r2SCAN run on Cu3AsSe4 in I-42m finished: density = 5.64 g/cm³, energy above competing phases = -17 meV/atom, cohesive energy = 3.28 eV/atom, states at Fermi level = 0.23 per eV per atom; vs measured: density 5.61 g/cm³
r2SCAN+rVV10 run on RbNbBrCl5 in P1, No. 1 finished: density = 3.27 g/cm³, energy above competing phases = 11 meV/atom, cohesive energy = 3.68 eV/atom
r2SCAN run on Y2Mo3Pb4 in Immm, No. 71 finished: density = 9.80 g/cm³, energy above competing phases = 216 meV/atom, cohesive energy = 4.17 eV/atom, states at Fermi level = 0.60 per eV per atom
r2SCAN run on Hg2Mo2O7 in P-1, No. 2 finished: density = 5.91 g/cm³, energy above competing phases = 63 meV/atom, cohesive energy = 4.49 eV/atom
r2SCAN+rVV10 run on Y3H4Cl2 in P-3m1, No. 164 finished: density = 3.91 g/cm³, energy above competing phases = -2 meV/atom, cohesive energy = 4.19 eV/atom, states at Fermi level = 0.15 per eV per atom
r2SCAN run on Zr2Re6Pt in Immm, No. 71 finished: density = 16.99 g/cm³, energy above competing phases = 373 meV/atom, cohesive energy = 6.99 eV/atom, states at Fermi level = 0.48 per eV per atom
optB86b-vdW run on BaTe3 in P-421m, No. 113 finished: density = 6.30 g/cm³, energy above competing phases = -19 meV/atom
r2SCAN+rVV10 run on KCu2Te2 in I4/mmm, No. 139 finished: density = 5.58 g/cm³, energy above competing phases = -11 meV/atom, cohesive energy = 3.33 eV/atom, states at Fermi level = 0.33 per eV per atom
r2SCAN run on WH2 in Fm-3m, No. 225 finished: density = 14.56 g/cm³, cohesive energy = 3.87 eV/atom, states at Fermi level = 0.30 per eV per atom
r2SCAN run on Li6SrRh2 in P6/mmm, No. 191 finished: density = 3.51 g/cm³, energy above competing phases = 75 meV/atom, cohesive energy = 2.50 eV/atom, states at Fermi level = 0.27 per eV per atom
r2SCAN run on CaAuGa in Pnma, No. 62 finished: density = 8.01 g/cm³, energy above competing phases = 7 meV/atom, cohesive energy = 3.55 eV/atom, states at Fermi level = 0.41 per eV per atom
r2SCAN run on Mg3Pt3SnSb2 in Imm2, No. 44 finished: density = 9.07 g/cm³, energy above competing phases = 2 meV/atom, cohesive energy = 4.16 eV/atom, states at Fermi level = 0.40 per eV per atom